Calculated properties

Calculations on Mn at an interstitial site (Mnᵢ) in monoclinic ordered Ga₀.₁₂₅Al₀.₈₇₅N (space group Cm) (ordered alloy) with r2SCAN with HSE06 band edges (remark: a lower state may be missing) yield a zero phonon line (electron capture at charge +2) of 2.70 eV, a relaxation energy (electron capture at charge +2) of 0.55 eV, a mean phonon energy (electron capture at charge +2) of 85 meV, a lower bound on the Huang Rhys factor (electron capture at charge +2) of 6.5, a classical barrier to nonradiative capture (electron capture at charge +2) of 2.11 eV and an emission width at 300 K (electron capture at charge +2) of 0.53 eV.
Calculations on K at the Mo position (K_Mo) in molybdenite (molybdenum disulfide) (space group P6₃/mmc) with DD-RSH-CAM (remark: not converged with the cell's size; a lower state may be missing) yield a zero phonon line (electron capture at charge -1) of 0.74 eV, a classical barrier to nonradiative capture (electron capture at charge -1) of 0.47 eV and an emission peak if radiative (electron capture at charge -1) of 0.57 eV.
With r2SCAN with HSE06 band edges, we obtain for Gd at the C position (Gd_C) in orthorhombic silicon carbodiimide nitride (Si₂CN₄) (space group Aea2) (remark: this method missed its lab check on levels) a zero phonon line (electron capture at charge 0) of 3.00 eV, a relaxation energy (electron capture at charge 0) of 1.37 eV and an emission width at 300 K (electron capture at charge 0) of 0.74 eV.
Calculations on Ir at the Mo position (Ir_Mo) in 2H-molybdenum diselenide (space group P6₃/mmc) with HSE06 (remark: a lower state may be missing) yield a zero phonon line (electron capture at charge +1) of 0.87 eV, a relaxation energy (electron capture at charge +1) of 0.08 eV, an emission peak if radiative (electron capture at charge +1) of 0.80 eV and an emission width at 300 K (electron capture at charge +1) of 0.15 eV.
With HSE06, we obtain for Pb on Mg's site in rutile MgF2 (space group P42/mnm) a zero phonon line (electron capture at charge +1) of 6.56 eV, a relaxation energy (electron capture at charge +1) of 1.82 eV, a mean phonon energy (electron capture at charge +1) of 66 meV, a lower bound on the Huang Rhys factor (electron capture at charge +1) of 27.5, a classical barrier to nonradiative capture (electron capture at charge +1) of 3.09 eV and an emission peak if radiative (electron capture at charge +1) of 4.74 eV.
With r2SCAN+rVV10 with HSE06 band edges, we obtain for W on Ge's site in Ge4Se3S (space group P-1) (an ordered alloy, on the 2i site with 1 S + 2 Se neighbours at a mean 2.53 Å) (remark: a charge may not be stable) a zero phonon line (hole capture at charge -1) of 0.84 eV, a relaxation energy (hole capture at charge -1) of 0.24 eV, a mean phonon energy (hole capture at charge -1) of 25 meV, a lower bound on the Huang Rhys factor (hole capture at charge -1) of 9.6, a classical barrier to nonradiative capture (hole capture at charge -1) of 0.38 eV and an emission width at 300 K (hole capture at charge -1) of 0.27 eV.
Calculations on Cr at an interstitial site (Crᵢ) in ordered Hf₀.₅Zr₀.₅O₂ (space group P1̄) (ordered alloy) with HSE06 (remark: a lower state may be missing; this method missed its lab check on levels) yield a zero phonon line (electron capture at charge +3) of 3.30 eV, a relaxation energy (electron capture at charge +3) of 1.55 eV, a mean phonon energy (electron capture at charge +3) of 57 meV, a lower bound on the Huang Rhys factor (electron capture at charge +3) of 27.5, a classical barrier to nonradiative capture (electron capture at charge +3) of 0.49 eV and an emission peak if radiative (electron capture at charge +3) of 1.74 eV.
Calculations on interstitial Li in ScAl7N8 (space group Cm) (an ordered alloy) with DD-RSH-CAM (remark: a lower state may be missing; the carriers may be the host's own; this method missed its lab check on levels) yield a zero phonon line (hole capture at charge 0) of 5.69 eV, a relaxation energy (hole capture at charge 0) of 1.11 eV, a mean phonon energy (hole capture at charge 0) of 74 meV, a lower bound on the Huang Rhys factor (hole capture at charge 0) of 14.9, a classical barrier to nonradiative capture (hole capture at charge 0) of 4.74 eV and an emission peak if radiative (hole capture at charge 0) of 4.58 eV.
With DD-RSH-CAM, we obtain for Mn at the Ti position (Mn_Ti) in rhombohedral barium titanate (remark: this method missed its lab check on levels) a zero phonon line (electron capture at charge -1) of 3.01 eV, a relaxation energy (electron capture at charge -1) of 1.86 eV, a mean phonon energy (electron capture at charge -1) of 74 meV, a lower bound on the Huang Rhys factor (electron capture at charge -1) of 25.3, a classical barrier to nonradiative capture (electron capture at charge -1) of 0.18 eV and an emission peak if radiative (electron capture at charge -1) of 1.15 eV.
With r2SCAN with HSE06 band edges, we obtain for Fe at an interstitial site (Feᵢ) in rhombohedral lithium niobate (space group R3c) (remark: a lower state may be missing; the guest may have taken a host atom's site) a zero phonon line (hole capture at charge +2) of 3.29 eV, a relaxation energy (hole capture at charge +2) of 0.82 eV, a mean phonon energy (hole capture at charge +2) of 73 meV, a lower bound on the Huang Rhys factor (hole capture at charge +2) of 11.3, a classical barrier to nonradiative capture (hole capture at charge +2) of 1.86 eV and an emission width at 300 K (hole capture at charge +2) of 0.61 eV.
Calculations on Ge at the Te position (Ge_Te) in zinc-blende cadmium telluride with DD-RSH-CAM yield a zero phonon line (electron capture at charge 0) of 1.00 eV.
Calculations on Ba on Ge's site in rutile GeO2 (space group P42/mnm) with HSE06 yield a zero phonon line (hole capture at charge -2) of 1.96 eV, a relaxation energy (hole capture at charge -2) of 0.92 eV, a mean phonon energy (hole capture at charge -2) of 57 meV, a lower bound on the Huang Rhys factor (hole capture at charge -2) of 16.0, a classical barrier to nonradiative capture (hole capture at charge -2) of 0.29 eV and an emission peak if radiative (hole capture at charge -2) of 1.04 eV.
Calculations on Pd on Al's site in luzonite Ga3AlAs4 (space group P-43m) (an ordered alloy) with HSE06 yield a zero phonon line (electron capture at charge 0) of 0.98 eV.
Calculations on Bi at the B position (Bi_B) in cubic boron nitride (BN) (space group F4̄3m) with HSE06 (remark: not converged with the cell's size) yield a zero phonon line (electron capture at charge +2) of 3.06 eV, a relaxation energy (electron capture at charge +2) of 0.61 eV, a mean phonon energy (electron capture at charge +2) of 135 meV, a lower bound on the Huang Rhys factor (electron capture at charge +2) of 4.5, a classical barrier to nonradiative capture (electron capture at charge +2) of 2.44 eV and an emission peak if radiative (electron capture at charge +2) of 2.45 eV.
Calculations on Nb at the Pb position (Nb_Pb) in rhombohedral PZT 50/50 (Pb₂ZrTiO₆) (space group R3m) (3a site, CN = 9 (O), d_avg = 2.77 Å) with r2SCAN with HSE06 band edges (remark: a lower state may be missing) yield a zero phonon line (hole capture at charge +2) of 2.50 eV, a relaxation energy (hole capture at charge +2) of 1.01 eV, a mean phonon energy (hole capture at charge +2) of 66 meV, a classical barrier to nonradiative capture (hole capture at charge +2) of 0.54 eV and an emission width at 300 K (hole capture at charge +2) of 0.66 eV.
With HSE06, we obtain for Zr at the Mg position (Zr_Mg) in tetragonal ordered Mg₀.₅Zn₀.₅Se (space group P4̄m2) (ordered alloy) a zero phonon line (hole capture at charge +1) of 1.53 eV, a relaxation energy (hole capture at charge +1) of 0.40 eV, a mean phonon energy (hole capture at charge +1) of 26 meV, a lower bound on the Huang Rhys factor (hole capture at charge +1) of 15.3, a classical barrier to nonradiative capture (hole capture at charge +1) of 0.80 eV and an emission peak if radiative (hole capture at charge +1) of 1.13 eV.